DFT results

When Va_Ca⁰ in ordered Ba0.75Ca0.25Se [P4/mmm, #123] (32-atom cell) is calculated with PBEsol (remark: doubtful: the moment doesn't fit the electron count, so bands are partly filled on this k-mesh), the net spin moment of the cell is 1.158 μB and the largest spin moment on one atom is 0.073 μB.
When AgCu2Al2(1 0 0) [P4/mbm, #127] (10.7 Å film) is calculated with LDA, the work function is 4.67 eV.
When Mn3VCr3Ru [Pmmm, #47] is calculated with OFR2 (remark: doubtful), the density of states within about 0.4 eV of the Fermi level is 0.657 states/eV per atom, the spin polarisation near the Fermi level is 63.91 % and the largest spin moment on one atom is 2.877 μB.
When Hf_Se⁰ (site 3 of 5) in Hf4TaSe10 [P-3m1, #164] (45-atom cell) is calculated with HSE12s, the density of states within about 0.4 eV of the Fermi level is 0.337 states/eV per atom.
We ran PBEsol on Au3Sn3Bi [R-3] and found that its energy of formation is -0.08 eV/atom.
When TiSn3O8 [Immm] is calculated with r²SCAN, the mean electron mass is 1.22 m_e.
We ran PBEsol on Ag_Zn in Ir3Zn [I4/mmm, #139] (1 in 8) and found that its density of states within about 0.4 eV of the Fermi level is 0.666 states/eV per atom.
We ran PBEsol on Lu3NiGa2Ge3 [P-62m] and found that its volume is 18.0 Å³/atom.
We ran HSE06 on the (110) surface of ScZr5Zn4 [P4/mmm] (6.9 Å film) (remark: doubtful: it includes the strain energy of another functional's geometry) and found that its surface energy is 1.66 J/m2.
When Ga_Pt in PtCu3 [P63/mmc, #194] (25% Ga) is calculated with r²SCAN+SOC, the density of states within about 0.4 eV of the Fermi level is 0.345 states/eV per atom.
When TiFeP [Pnma, #62] is calculated with PBEsol+DMFT, the largest lasting moment of a d shell in the paramagnet is 0.215 μB, the largest instantaneous moment of a d shell is 1.684 μB and the mass enhancement of the quasiparticles is 1.292.
When Ca substituting for Pt in Pt2CuAl [P4/mmm] (1 in 16) is calculated with PBEsol, the density of states within about 0.4 eV of the Fermi level is 0.251 states/eV per atom.
When ordered Sc0.75Ga0.25N [C2/c, #15] is calculated with AM05, the calculated band gap is 0.61 eV.
We ran HSE06+D3(BJ) on V2MoSe6 [C2/m, #12] (remark: doubtful) and found that its density of states within about 0.2 eV of the Fermi level is 0.181 states/eV per atom.
We ran PET-OMat-S+D3(BJ) (machine-learned potential) on Cr_Re (next to 3 Re, 1 S, 3 Se and 2 Te) in ordered ReS0.5SeTe0.5 [P-1, #2] (1 in 12) and found that its substitution energy is -0.40 eV.
When Cl_F in Rb2NbF6 [P-3m1, #164] (1 in 18) is calculated with r²SCAN, the substitution energy is 2.27 eV.
When the (001) surface of ScZr4N4 [I4/m] (9.1 Å film) is calculated with HSE06, the calculated band gap is 0.00 eV.
When ordered In0.6Ga0.4As0.6Sb0.4(1 0 0) [Imm2, #44] (8.6 Å film) is calculated with PBEsol, the ionization energy is 4.60 eV.
We ran HSE06 on a neutral Sr vacancy in SrCaNI [P-6m2] (32-atom cell) and found that its calculated widest gap near the Fermi level is 1.545 eV, its calculated gap between filled and empty levels is 0.034 eV, its net spin moment of the cell is 2 μB and its largest spin moment on one atom is 0.439 μB.
When a 2D form of HBiSe2O6 [Cmc21, #36] (2 layers) is calculated with HSE12 (remark: doubtful), the ionization energy is 6.93 eV.
When SrCa2In4O9 [R32, #155] is calculated with r²SCAN, the volume is 14.1 Å³/atom.
We ran LDA on Y4AlS3 [Cmmm, #65] and found that its density of states within about 0.4 eV of the Fermi level is 0.381 states/eV per atom.
We ran r²SCAN+D4 on Ba_Sr in SrCu2O3 [Pmmn, #59] (1 in 8) and found that its density of states within about 0.4 eV of the Fermi level is 0.295 states/eV per atom.
We ran PET-OMat-S (machine-learned potential) on Ba2PtCuZn6 [R-3m] and found that its bulk modulus is 55 GPa.
We ran r²SCAN+D3(BJ) on Va_Hf⁰ in HfSeH2 [R3m, #160] (32-atom cell) (remark: doubtful) and found that its calculated widest gap near the Fermi level is 0.598 eV.
We ran PBEsol on CsVCl6(0 1 0) [C2/m, #12] (10.3 Å film) and found that its ionization energy is 7.06 eV.
We ran SG4 on Sn substituting for Al (7-fold site) in Sr3Au2Al7 [C2/m] (1 in 21) (remark: doubtful: it includes the strain energy of another functional's geometry) and found that its substitution energy is -0.30 eV.
We ran SG4 on Zn_Ga in LaCu2GaGe [I4mm, #107] (1 in 5) and found that its density of states within about 0.4 eV of the Fermi level is 0.407 states/eV per atom.
We ran vdW-DF-cx on the (11-20) surface of KHBr2 [P63/mmc] (10.2 Å film) and found that its ionization energy is 6.36 eV.
We ran LDA on BiInO3 [Pnma] and found that its calculated band gap is 2.36 eV.
We ran HSE06 on Ca2PtP(0 1 0) [Amm2, #38] (4.3 Å film) and found that its work function is 2.06 eV.
When Na substituting for Sr in SrLaAuSTe2 [Cmcm] (1 in 6) is calculated with r²SCAN (remark: doubtful: the cells may differ in a second way, such as a distortion that only some of them made, so their differences needn't come from the stated change), the lattice constant a is 4.501 Å, the lattice constant b is 14.66 Å, the lattice constant c is 10.89 Å, the mean distance from the doped site to its 9 nearest neighbours is 3.458 Å and the change in volume per atom is 1.677 %.